Computed values

SiMe2Cl2 adsorbed on bare RuAl(110), associative (non-dissociative) adsorption at 1.00 nm⁻² by r2SCAN+rVV10 (remark: this method missed its lab check; at best metastable, as a reacted form is lower in r2SCAN+rVV10) → adsorption energy, negative when adsorption is favourable -0.97 eV